First-principles data

r²SCAN+rVV10 run on BaBi2O4 (space group C2/m) finished: Pugh ratio (K/G) = 1.56, longitudinal wave speed cL = 2.64 km/s, transverse sound velocity = 1.55 km/s, Debye-averaged speed of sound = 1.72 km/s, ΘD = 193 K, κ_min = 0.45 W/m-K
r²SCAN run on Fe2Pd9Ag (space group P4/mmm) (remark: metallic, and in good metals electrons carry most of the heat) finished: Pugh ratio (K/G) = 2.99, longitudinal wave speed cL = 4.78 km/s, transverse sound velocity = 2.30 km/s, Debye-averaged speed of sound = 2.59 km/s, ΘD = 314 K, κ_min = 0.87 W/m-K
r²SCAN+rVV10 run on C7H3Cl2N (space group C2/m) finished: Pugh ratio (K/G) = 2.60, longitudinal wave speed cL = 3.22 km/s, transverse sound velocity = 1.63 km/s, Debye-averaged speed of sound = 1.82 km/s, ΘD = 232 K, κ_min = 0.66 W/m-K
r²SCAN run on CuAu6In (space group P4/mmm) (remark: metallic, and in good metals electrons carry most of the heat) finished: Pugh ratio (K/G) = 9.61, longitudinal wave speed cL = 3.12 km/s, transverse sound velocity = 0.94 km/s, Debye-averaged speed of sound = 1.07 km/s, ΘD = 124 K, κ_min = 0.42 W/m-K